PBEsol predicts that Rb2GeAs2 in Ibam has an elastic Debye temperature of 157.0 K.
PET-OMAD-S+D3(BJ) (machine-learned potential) predicts that Ga2Al4P3As3 in Pmm2 has an elastic Debye temperature of 390.5 K.
PBEsol gives Sr2PtSe in R-3m, no. 166 an elastic Debye temperature of 211.1 K.
HISS predicts that K2GaH5 in P4/mmm, no. 123 has an elastic Debye temperature of 358.0 K.
GFN1-xTB (tight binding) predicts that Ga4PAs2Sb in Pmm2, no. 25 has an elastic Debye temperature of 281.3 K.
PBEsol predicts that Hg3AsClI2 in Pm, no. 6 has an elastic Debye temperature of 103.0 K.
PBEsol gives TaRu5 in Cmmm, no. 65 an elastic Debye temperature of 455.5 K.
PBEsol predicts that Mo2Ru3Ag2Rh in Amm2 has an elastic Debye temperature of 414.6 K.
PBEsol gives Ti2NbAu in P4/mmm, no. 123 an elastic Debye temperature of 297.1 K.
PBEsol gives Ca4N2ClI in R-3m an elastic Debye temperature of 398.5 K.
PBEsol gives Zr3Au6Fe2Co in C2/m, no. 12 an elastic Debye temperature of 281.4 K.
PBEsol predicts that RhZn2Ga in P4/mmm, no. 123 has an elastic Debye temperature of 334.7 K.